Task: estimate the optB88-vdW//rev-vdW-DF2 result for cyclo[C(CHCH₃)CCHCHCH]* + * → cyclo[C(CCH₃)CCHCHCH]* + H* on NiSi(111) (Ni/Si-terminated) (remark: the same calculation in rev-vdW-DF2 missed its lab check).
Answer: intrinsic activation energy of the surface step, from the adsorbed reactant 1.12 eV

Task: estimate the RPBE//rev-vdW-DF2 result for the reaction CH3C(CH)CHC(CH2)CH3* → CH3C(CH)CHC(CH)CH3* + H* on Ru(10-15).
Answer: intrinsic activation energy of the surface step, from the adsorbed reactant 0.32 eV

Q: What does RPBE//rev-vdW-DF2 give for the reaction NH3* → NH2* + H* on Al-terminated γ-TiAl(110)?
A: The intrinsic activation energy of the surface step, from the adsorbed reactant is 1.11 eV and the ETS − E(gas-phase reactant) is 0.53 eV.

Task: estimate the rev-vdW-DF2 result for BH* dissociation to B* and H* on the Ir(211) surface (remark: this method missed its lab check; the saddle is mainly another motion than the bond's breaking).
Answer: intrinsic activation energy of the surface step, from the adsorbed reactant 0.24 eV

Task: estimate the RPBE//rev-vdW-DF2 result for Si(CH₃)₂(CHCH₂)(a) → Si(CH₃)₂(a) + CH₂CH(a), θ-CuAl₂(001), Al termination.
Answer: intrinsic activation energy of the surface step, from the adsorbed reactant 0.82 eV

Task: estimate the optB88-vdW//rev-vdW-DF2 result for the reaction C2H6* → C2H5* + H* on Si-terminated MnP-type RhSi(011) (axes b < a < c) (remark: the same calculation in rev-vdW-DF2 missed its lab check).
Answer: intrinsic activation energy of the surface step, from the adsorbed reactant 1.23 eV and ETS − E(gas-phase reactant) 0.91 eV

Task: estimate the optB88-vdW//rev-vdW-DF2 result for the reaction cyclo[CH₂CH₂CH₂CH₂CHCH]* → cyclo[CH₂CH₂CH₂CHCHCH]* + H* on Si-terminated Mo₃Si(110) (remark: the same calculation in rev-vdW-DF2 missed its lab check).
Answer: intrinsic activation energy of the surface step, from the adsorbed reactant 0.60 eV and ETS − E(gas-phase reactant) -0.11 eV

Task: estimate the rev-vdW-DF2 result for the reaction Ta(N(CH3)2)2N* → Ta(N(CH3)2)N* + N(CH3)2* on N-terminated ε-TaN(10-11) (remark: this method missed its lab check).
Answer: intrinsic activation energy of the surface step, from the adsorbed reactant 1.02 eV

Q: What does rev-vdW-DF2 give for the reaction cyclo[C(CHC)CCHCHCH]* → CCHCHCHCCHC* on Rh(211) (remark: this method missed its lab check)?
A: The intrinsic activation energy of the surface step, from the adsorbed reactant is 0.97 eV.

Q: What does rev-vdW-DF2 give for the reaction AlH(CH3)Cl* → AlHCl* + CH3* on Al-terminated RuAl(100) (remark: this method missed its lab check)?
A: The intrinsic activation energy of the surface step, from the adsorbed reactant is 1.26 eV and the ETS − E(gas-phase reactant) is -1.02 eV.

Task: estimate the r²SCAN+rVV10//rev-vdW-DF2 result for CHNC(CH₃)NC* dissociation to CNC(CH₃)NC* + H* on the CoSi(100) surface exposing both Co and Si (remark: the same calculation in rev-vdW-DF2 missed its lab check; the slab's lower magnetic state isn't used).
Answer: intrinsic activation energy of the surface step, from the adsorbed reactant 0.78 eV

Task: estimate the RPBE//rev-vdW-DF2 result for the dissociation of adsorbed Ta(CH₃)₃Cl into adsorbed Ta(CH₃)₂Cl and CH₃ on the Al-terminated Al₃Ta(110) surface.
Answer: intrinsic activation energy of the surface step, from the adsorbed reactant 0.52 eV

Task: estimate the r²SCAN+rVV10//rev-vdW-DF2 result for the splitting of surface-bound MoO into adsorbed molybdenum and oxygen atoms on Mo(321) (remark: the same calculation in rev-vdW-DF2 missed its lab check).
Answer: intrinsic activation energy of the surface step, from the adsorbed reactant 0.62 eV

Task: estimate the rev-vdW-DF2 result for the reaction Sc(cyclo[CCHCHCHCH])(Me-amd)(Cp)* → Sc(Me-amd)(Cp)* + cyclo[CCHCHCHCH]* on Al/Sc-terminated Al3Sc(111) (Me-amd: N,N'-dimethylacetamidinate) (remark: this method missed its lab check).
Answer: intrinsic activation energy of the surface step, from the adsorbed reactant 0.51 eV

Q: What does rev-vdW-DF2 give for the reaction Al(CH3CH(CH2)CH3)2(N(CH3)2)* → Al(CH3CH(CH2)CH3)2* + N(CH3)2* on Al-terminated Al3Ti(110) (remark: this method missed its lab check)?
A: The intrinsic activation energy of the surface step, from the adsorbed reactant is 0.83 eV and the ETS − E(gas-phase reactant) is -1.04 eV.

Task: estimate the RPBE//rev-vdW-DF2 result for the reaction cyclo[CH(Si)CHCHCHCH]* → (Cp)* + Si* on Si-terminated NbSi2(10-12) (remark: the barrier may be too low, as DFT didn't follow the whole path).
Answer: intrinsic activation energy of the surface step, from the adsorbed reactant 1.11 eV